We ran SevenNet-l3i5 (machine-learned potential) on Ni2Co3Si10 in Immm and found that its Voigt–Reuss–Hill shear modulus is 37.52 GPa, its VRH-averaged elastic modulus E is 105.2 GPa, its Hill-averaged Poisson ratio is 0.403, its longitudinal sound velocity v_l (polycrystalline) is 6.830 km/s, its polycrystalline transverse sound velocity is 2.759 km/s and its θ_D from elastic constants is 396.5 K.
We ran DFT-PBE on YReRu2Si2 in Cmmm (-1% uniaxial strain along [100]) and found that its volume is 16 Å³/atom.